Simulation summary

Crystal, Space group, Method, Remark, ΔE relative to Ima2 [meV per atom]
Ca2In2O5 (calcium indium oxide), Pmm2, DFT-PBE, doubtful: it includes the strain energy of another functional's geometry, 47.39